Simulation summary

underdense amorphous InGaZnO4 of density 5.24 g/cm³, O atom (bonded to 2 In and 1 Ga; 3.77 Å from the defect) at interstitial H (charge -1; as H on metal; nearest metals Ga at 1.6 Å, Ga at 2.5 Å, In at 2.7 Å, Ga at 3.2 Å and Ga at 3.8 Å); r2SCAN (remark: such values missed their lab check; a learned potential made the glass; usually not the lowest form at this charge); quadrupole coupling C_Q of ¹⁷O 5.36 MHz; field-gradient asymmetry η 0.49